{"compound": "monoclinic HfO2", "space_group": "P21/c", "system": "Si on Hf's site next to interstitial Cu, charge +2, spin 1/2, about C1 symmetry, nucleus: O with 1 Cu at 1.95 Å and 3 Hf at 2.13 to 2.27 Å, 1.95 Å from the atom with the most spin", "method": "HSE06", "oxygen-17 hyperfine interaction tensor eigenvalue closest to zero [MHz]": -21.0, "¹⁷O A-tensor eigenvalue of intermediate magnitude [MHz]": -21.1, "¹⁷O HFC principal value Aii (greatest in magnitude) [MHz]": -64.2, "core-polarization contribution to the ¹⁷O isotropic hyperfine coupling constant [MHz]": 11.2}
{"compound": "α-aluminum(III) oxide", "space_group": "R-3c, no. 167", "system": "chromium incorporated on the aluminum sublattice, charge +2, spin 1/2, about C1 symmetry, nucleus: O with 1 Cr at 1.68 Å and 3 Al at 1.99 to 2.23 Å, 1.68 Å from the atom with the most spin", "method": "HSE06", "oxygen-17 hyperfine interaction tensor eigenvalue closest to zero [MHz]": -2.66, "¹⁷O A-tensor eigenvalue of intermediate magnitude [MHz]": 7.09, "¹⁷O HFC principal value Aii (greatest in magnitude) [MHz]": 26.5, "core-polarization contribution to the ¹⁷O isotropic hyperfine coupling constant [MHz]": -17.0}